Simulation summary

- monoclinic Li3InCo2O6 (space group #12): revPBE cell volume per atom 10 Å3/atom
- tetragonal Co2NiFe (space group #123): GGA-PBE magnetic moment 1.6 μB/atom
- orthorhombic W2MoSi6 (space group #21): GGA-PBE E_f -0.3 eV per atom
- orthorhombic W2C (001) surface, 10.4 Å thick layer: GGA-PBEsol ⟨dNN⟩ 2.080 Å, vertical distance between the film's topmost and bottommost nuclei 8.947 Å, smallest interatomic separation 2.056 Å
- K2S (space group Fm-3m), Cl substituting for S, 1 in 8: r²SCAN unit-cell parameter a 7.481 Å, average of the 8 shortest interatomic distances from the doping site 3.375 Å, relative change in volume per atom 2.964 %
- tetragonal YPtCd (space group #107): LDA DOS within ~0.4 eV of EF 0.379 states/eV per atom
- Sb4SeTe5 (space group C2/m), sheet, 2 layers: PBE+D3(BJ) energy of cleavage 0.5 J m⁻²
- tetragonal ordered Mg0.5Zn0.5O (space group #141), neutral Mg-site vacancy (V_{Mg}), cell size N_atoms = 32: r²SCAN (remark: doubtful: the moment doesn't fit the electron count, so bands are partly filled on this k-mesh) total magnetization of the cell 1.125 μB, highest spin moment of any atom 0.128 μB
- orthorhombic VWGe2Si2 (010) surface (space group #65), 4.0 Å thick layer: GGA-PBE γ_surf 1.7 J m⁻²
- cubic GeAs3 (space group #229): GGA-PBE E_f 0.1 eV per atom
- orthorhombic ordered Hf0.5Ti0.5C (space group #59): PW91 DOS within ~0.4 eV of EF 0.155 states/eV per atom
- orthorhombic NiGe (001) surface (space group #62), 5.7 Å thick layer: GGA-PBEsol vacuum work function 4.4 eV
- wurtzite GaP (11-20) surface, 7.7 Å thick layer: GGA-PBEsol γ_surf 0.8 J m⁻²; vs expt.: GaP (F-43m): surface energy 2.6 J/m² (single crystal, (100) face, indentation bend fracture)
- B2 SiRu (110) surface, 6.2 Å thick layer: GGA-PBEsol γ_surf 2.0 J m⁻²
- CuAu-ordered GaAs0.5P0.5: SCAN cell volume per atom 21 Å3/atom
- BTaO4 (space group I41/amd), (110) surface, 13.2 Å film: GGA-PBEsol electron affinity χ 4.7 eV